| Crystal | Symmetry | Theory | Result | experimental value |
|---|---|---|---|---|
| B3 BeS | - | DFT (r2SCAN) | hydrostatic pressure coefficient of the energy gap -22.5 meV/GPa; computed volume deformation potential of the band gap aV 2.19 eV; hydrostatic bulk modulus 97.5 GPa | bulk modulus 105 GPa |
| damaraite (Pb3O3HCl) | - | r²SCAN+rVV10 | hydrostatic pressure coefficient of the energy gap -58.2 meV/GPa; computed volume deformation potential of the band gap aV 1.88 eV; computed logarithmic volume derivative of the minimum direct bandgap 1.82 eV; hydrostatic bulk modulus 32.3 GPa | - |
| C10H16O2 | Cc | r²SCAN+rVV10 | hydrostatic pressure coefficient of the energy gap -49.3 meV/GPa; computed volume deformation potential of the band gap aV 0.70 eV; computed logarithmic volume derivative of the minimum direct bandgap 0.66 eV; hydrostatic bulk modulus 14.2 GPa | - |
| V2O5 | Cmcm, no. 63 | r²SCAN+rVV10 | hydrostatic pressure coefficient of the energy gap -12.4 meV/GPa; computed volume deformation potential of the band gap aV 0.30 eV; computed logarithmic volume derivative of the minimum direct bandgap -0.70 eV; hydrostatic bulk modulus 24.0 GPa | V2O5 (Pmmn): bulk modulus 50 GPa |